First-principles data

Crystal  Space group  Theory  Remark  Magnetic moment [μB per atom]
Sr2ZnUO6  P21/c  r²SCAN  -  0.00
Ga₂BiP  I-42d, tetragonal  r2SCAN+rVV10  -  0.00
wurtzite cadmium(II) telluride  P6₃mc, hexagonal  r2SCAN+rVV10  -  0.00
IrWO₆  P2₁/c, monoclinic  r²SCAN  -  0.00
YMn₄In₄Al₄  I4/mmm, tetragonal  r²SCAN  -  1.02
ScFe₁₀Si₂  Immm, orthorhombic  r²SCAN  -  1.81
ZrNb₂W  Fm-3m, cubic  r²SCAN  -  0.00
Ho3TlS  Pnma  r2SCAN+rVV10  4f moments left out; the magnetic order is undecided  0.15